a-As2Se3, reaction Se-Se + H2O → Se-OH + H-Se of one molecule with one Se-Se bond, at one 2.36 Å bond picked for a low product, with the attacked Se bonded to 1 Se and 1 As, and the leaving Se to 1 Se and 1 As at an angle of 108° to the bond
functional: r2SCAN+rVV10
remark: this method missed its lab check on reaction energies; a learned potential made the glass
product-state energy with the free molecule plus empty glass as the zero of energy (negative = more stable): 0.90 eV